Simulation summary

crystal  functional  remark  energy change on dissociation at 0 K [eV]
the gas-phase dissociation RuO2H2⁻ → RuO2H⁻ + H  ωB97M-V//ωB97X-D3(BJ)  not checked against measurements  2.14